Simulation summary

| Formula | Space group | Functional | Formation energy [eV/atom] |
|---|---|---|---|
| MgFe4Pt5 | P4/mmm | DFT-r2SCAN | -0.43 |
| CaHgGe | P63mc | DFT-r2SCAN | -0.55 |
| Rb4K2SbAs | P-6m2 | r²SCAN+rVV10 | -0.49 |
| La11In6Si4 | I4/mmm | DFT-r2SCAN | -0.70 |
| YPd6Ge4 | P-6m2 | DFT-r2SCAN | -0.67 |
| MgNiPuO6 | C2/c | r²SCAN+U | -2.10 |
| C10H8I2N2O2Pb | C2/c | r²SCAN+rVV10 | -0.11 |
| C3H9N9O2 | P21 | r²SCAN+rVV10 | -0.14 |
| MnCoSb2 | Pmma | DFT-r2SCAN | -0.08 |
| Y8PtP3Te4 | R-3m | r²SCAN+rVV10 | -1.69 |
| Fe6CoPt | P4/mmm | DFT-r2SCAN | -0.16 |
| CsCaInS3 | Cmcm | r²SCAN+rVV10 | -1.57 |
| Y3Pt2 | P-3m1 | DFT-r2SCAN | -1.11 |
| Mg2Ni2PtZn5 | P4/mbm | DFT-r2SCAN | -0.31 |
| Zr4Ni3Rh | Pmm2 | DFT-r2SCAN | -0.55 |
| Y2CoAuC | P4/mmm | DFT-r2SCAN | -0.61 |